Simulation summary

DFT (r2SCAN) run on low-density amorphous InGaZnO4 (5.24 g/cm³), O atom (bonded to 2 In and 1 Ga; 3.03 Å from the defect) at interstitial H (charge -1; as a hydroxyl; nearest metals Zn at 2.4 Å, Ga at 2.6 Å, In at 2.6 Å, In at 2.7 Å and Ga at 2.9 Å) (remark: such values missed their lab check; a learned potential made the glass; metals trap two of the electrons, and in HSE06 such forms are almost never as stable as charge +1) finished: quadrupole coupling C_Q of ¹⁷O = 4.41 MHz, field-gradient asymmetry η = 0.32